DFT results

VMgTeO<sub>6</sub> (space group No. 163) by DFT-r2SCAN -> electrons per atom (filled shells, V 3d) 2.9, band centre from the valence band top (filled shells, V 3d) -3.65 eV, electrons per atom (filled shells, Te 5s) 0.7, band centre from the valence band top (filled shells, Te 5s) -10.77 eV, electrons per atom (filled shells, Te 5p) 1.2, band centre from the valence band top (filled shells, Te 5p) -6.95 eV
CaRhP (space group I41md) by DFT-r2SCAN -> electrons per atom (filled shells, Rh 4d) 8.6, band centre from the Fermi level (filled shells, Rh 4d) -2.76 eV, electrons per atom (filled shells, P 3p) 4.0, band centre from the Fermi level (filled shells, P 3p) -3.80 eV
Ga<sub>2</sub>Y<sub>4</sub>Te (space group No. 122) by DFT-r2SCAN -> electrons per atom (filled shells, Y 4d) 2.0, band centre from the Fermi level (filled shells, Y 4d) -2.05 eV, electrons per atom (filled shells, Ga 4s) 1.2, band centre from the Fermi level (filled shells, Ga 4s) -6.08 eV, electrons per atom (filled shells, Ga 4p) 2.6, band centre from the Fermi level (filled shells, Ga 4p) -1.36 eV
tetragonal scandium iron rhodium silicide ScFeRhSi2 (space group I-4m2) by DFT-r2SCAN -> electrons per atom (filled shells, Si 3p) 3.0, band centre from the Fermi level (filled shells, Si 3p) -3.88 eV
C12H12CoO6 (space group P21/c) by r2SCAN+rVV10 -> electrons per atom (filled shells, Co 3d) 7.2, band centre from the valence band top (filled shells, Co 3d) -1.90 eV, electrons per atom (filled shells, H 1s) 0.6, band centre from the valence band top (filled shells, H 1s) -7.29 eV, electrons per atom (filled shells, C 2p) 2.6, band centre from the valence band top (filled shells, C 2p) -5.97 eV
CuAg<sub>2</sub>F<sub>6</sub> (space group No. 14) by r2SCAN+U -> electrons per atom (filled shells, Ag 4d) 9.3, band centre from the valence band top (filled shells, Ag 4d) -2.29 eV, electrons per atom (filled shells, Cu 3d) 9.1, band centre from the valence band top (filled shells, Cu 3d) -3.00 eV, electrons per atom (filled shells, F 2p) 5.7, band centre from the valence band top (filled shells, F 2p) -3.27 eV
Sc<sub>4</sub>CTe<sub>2</sub>Se (space group No. 10) by DFT-r2SCAN -> electrons per atom (filled shells, Te 5p) 4.7, band centre from the Fermi level (filled shells, Te 5p) -3.59 eV, electrons per atom (filled shells, Se 4p) 4.7, band centre from the Fermi level (filled shells, Se 4p) -4.98 eV
ordered ZrRhCuIn<sub>0.5</sub>Al<sub>0.5</sub> (space group No. 115) by DFT-r2SCAN -> electrons per atom (filled shells, In 5s) 1.1, band centre from the Fermi level (filled shells, In 5s) -6.52 eV, electrons per atom (filled shells, In 5p) 2.5, band centre from the Fermi level (filled shells, In 5p) -3.02 eV, electrons per atom (filled shells, Al 3p) 2.5, band centre from the Fermi level (filled shells, Al 3p) -3.12 eV
Be<sub>2</sub>Au<sub>2</sub>Cu<sub>3</sub> (space group No. 12) by DFT-r2SCAN -> electrons per atom (filled shells, Cu 3d) 9.7, band centre from the Fermi level (filled shells, Cu 3d) -3.26 eV, electrons per atom (filled shells, Au 5d) 9.6, band centre from the Fermi level (filled shells, Au 5d) -5.45 eV
MnSe<sub>2</sub>O<sub>5</sub> (space group No. 15) by r2SCAN+U -> electrons per atom (filled shells, Mn 3d) 5.1, band centre from the valence band top (filled shells, Mn 3d) -2.28 eV, electrons per atom (filled shells, Se 4p) 2.1, band centre from the valence band top (filled shells, Se 4p) -5.86 eV, electrons per atom (filled shells, O 2p) 4.8, band centre from the valence band top (filled shells, O 2p) -3.89 eV
Ag<sub>2</sub>Sr<sub>2</sub>TeSF<sub>2</sub> (space group No. 99) by DFT-r2SCAN -> electrons per atom (filled shells, Ag 4d) 9.9, band centre from the valence band top (filled shells, Ag 4d) -3.96 eV, electrons per atom (filled shells, Te 5s) 1.8, band centre from the valence band top (filled shells, Te 5s) -10.82 eV, electrons per atom (filled shells, Te 5p) 5.1, band centre from the valence band top (filled shells, Te 5p) -2.09 eV
SnAg<sub>3</sub>Sb (space group No. 11) by DFT-r2SCAN -> electrons per atom (filled shells, Sb 5s) 1.9, band centre from the Fermi level (filled shells, Sb 5s) -9.30 eV, electrons per atom (filled shells, Sb 5p) 3.6, band centre from the Fermi level (filled shells, Sb 5p) -3.03 eV
Na3Np2VN6 (space group C2/m) by DFT-r2SCAN -> electrons per atom (filled shells, Np 6d) 1.8, band centre from the valence band top (filled shells, Np 6d) -3.94 eV, electrons per atom (filled shells, Np 5f) 3.7, band centre from the valence band top (filled shells, Np 5f) -1.85 eV, electrons per atom (filled shells, V 3d) 3.2, band centre from the valence band top (filled shells, V 3d) -2.36 eV
As<sub>3</sub>Se<sub>2</sub> (space group No. 166) by r2SCAN+rVV10 -> electrons per atom (filled shells, As 4s) 1.8, band centre from the Fermi level (filled shells, As 4s) -10.55 eV, electrons per atom (filled shells, As 4p) 3.0, electrons per atom (filled shells, Se 4p) 4.3, band centre from the Fermi level (filled shells, Se 4p) -2.73 eV
PtTa<sub>2</sub>Ti (space group No. 131) by DFT-r2SCAN -> electrons per atom (filled shells, Ti 3d) 2.9, band centre from the Fermi level (filled shells, Ti 3d) -1.56 eV, electrons per atom (filled shells, Ta 5d) 4.1, band centre from the Fermi level (filled shells, Ta 5d) -2.51 eV, electrons per atom (filled shells, Pt 5d) 8.7, band centre from the Fermi level (filled shells, Pt 5d) -4.56 eV
β-LaSc3(BO3)4 (space group R32) by DFT-r2SCAN -> electrons per atom (filled shells, B 2p) 1.0, band centre from the valence band top (filled shells, B 2p) -4.51 eV, electrons per atom (filled shells, O 2p) 4.9, band centre from the valence band top (filled shells, O 2p) -2.82 eV
PuBi<sub>2</sub>AgO<sub>8</sub> (space group No. 12) by DFT-r2SCAN -> electrons per atom (filled shells, Ag 4d) 9.1, band centre from the Fermi level (filled shells, Ag 4d) -4.44 eV, electrons per atom (filled shells, Bi 6s) 1.7, band centre from the Fermi level (filled shells, Bi 6s) -8.58 eV, electrons per atom (filled shells, Bi 6p) 1.2, band centre from the Fermi level (filled shells, Bi 6p) -4.36 eV
CsO<sub>6</sub>OsW (space group Imma) by DFT-r2SCAN -> electrons per atom (filled shells, Cs 5p) 6.0, band centre from the valence band top (filled shells, Cs 5p) -7.73 eV, electrons per atom (filled shells, Os 5d) 5.2, band centre from the valence band top (filled shells, Os 5d) -4.56 eV, electrons per atom (filled shells, W 5d) 3.1, band centre from the valence band top (filled shells, W 5d) -5.78 eV
β-MoGe<sub>2</sub> (space group No. 139) by DFT-r2SCAN -> electrons per atom (filled shells, Mo 4d) 5.5, band centre from the Fermi level (filled shells, Mo 4d) -2.64 eV, electrons per atom (filled shells, Ge 4s) 1.3, band centre from the Fermi level (filled shells, Ge 4s) -9.02 eV, electrons per atom (filled shells, Ge 4p) 2.6, band centre from the Fermi level (filled shells, Ge 4p) -4.39 eV
Au<sub>2</sub>Mn (space group No. 139) by DFT-r2SCAN -> electrons per atom (filled shells, Mn 3d) 5.5, band centre from the Fermi level (filled shells, Mn 3d) -3.18 eV, electrons per atom (filled shells, Au 5d) 9.7, band centre from the Fermi level (filled shells, Au 5d) -4.71 eV
KHIF (space group Cm) by r2SCAN+rVV10 -> electrons per atom (filled shells, F 2p) 5.6, band centre from the valence band top (filled shells, F 2p) -5.45 eV
La3ScAl8 (space group P3m1) by DFT-r2SCAN -> electrons per atom (filled shells, La 5d) 2.5, band centre from the Fermi level (filled shells, La 5d) -2.03 eV, electrons per atom (filled shells, La 4f) 0.2, band centre from the Fermi level (filled shells, La 4f) -1.29 eV, electrons per atom (filled shells, Sc 3d) 1.8, band centre from the Fermi level (filled shells, Sc 3d) -1.25 eV
ScPdCuSn (space group F-43m) by DFT-r2SCAN -> electrons per atom (filled shells, Sc 3d) 1.9, band centre from the Fermi level (filled shells, Sc 3d) -2.36 eV, electrons per atom (filled shells, Pd 4d) 9.4, band centre from the Fermi level (filled shells, Pd 4d) -3.61 eV, electrons per atom (filled shells, Cu 3d) 9.8, band centre from the Fermi level (filled shells, Cu 3d) -3.35 eV
LaPdAu4 (space group P-6m2) by DFT-r2SCAN -> electrons per atom (filled shells, La 5d) 2.0, band centre from the Fermi level (filled shells, La 5d) -3.29 eV, electrons per atom (filled shells, La 4f) 0.2, band centre from the Fermi level (filled shells, La 4f) -2.68 eV, electrons per atom (filled shells, Pd 4d) 9.4, band centre from the Fermi level (filled shells, Pd 4d) -2.80 eV